DFT results

Task: estimate the r²SCAN+SOC result for tetragonal W<sub>3</sub>Nb<sub>5</sub> in P4/mmm, tetragonal.
Answer: volume 17 Å^3/atom